SCAN predicts that CoPdNiSi6 (Imm2) (-1.6% uniaxial strain along [010]) has an electronic DOS in a window of about ±0.2 eV centered on the Fermi energy of 0.142 states/eV per atom.
PET-OMAD-S (machine-learned potential) predicts that HfZrGa (Ima2) has a compression modulus of 106 GPa.
LAK gives Mo2GeSi3 (Amm2) (remark: doubtful) an electronic DOS in a window of about ±0.2 eV centered on the Fermi energy of 0.066 states/eV per atom.
LDA predicts that MgCd2ZnO4 (R3m) has a theoretical E_g (direct) of 0.204 eV.
GGA-PBEsol gives B2 RuAl (biaxial ε_∥ = +0.5%, (111) plane) (remark: without LO-TO splitting) a highest phonon wavenumber at q = 0 (without LO–TO splitting) of 326 cm-1.
GGA-PBEsol gives PbSbS2Br (C2/m) (uniaxial [100] strain of -1%) a unit-cell edge length a of 13.56 Å, a b of 3.990 Å, a c-axis lattice parameter of 10.16 Å, a density ρ of 5.718 g cm⁻³, an average nearest-neighbor distance of 2.718 Å and a distance from lead to the closest atom in its first coordination shell of 2.891 Å.
GGA-PBEsol gives Cd6S5Se (P3m1) an elastic-constant Debye temperature T_D of 212.3 K.
MACE-MPA-0 (machine-learned potential) predicts that AuAgHg2 (Pmm2) has a compression modulus of 71 GPa.
GGA-PBE predicts that TiVC2 (Pmmm) has a frequency of the lowest Γ-point optical mode (negative values denote imaginary frequencies) of -218.3 cm-1.
GGA-PBEsol gives HfTi3N4 (R-3m) a ΔH_f of -1.94 eV/atom.
GW (G0W0 from LDA) gives Ga3PAs2 (P3m1) a theoretical E_g (direct) of 0.892 eV.
GGA-PBEsol predicts that Ti3Co2NiSi3 (Amm2) has a unit-cell edge length a of 3.668 Å, a b of 10.32 Å, a c-axis lattice parameter of 6.007 Å, a density ρ of 5.904 g cm⁻³, an average nearest-neighbor distance of 2.391 Å and a distance from titanium to the closest atom in its first coordination shell of 2.545 Å.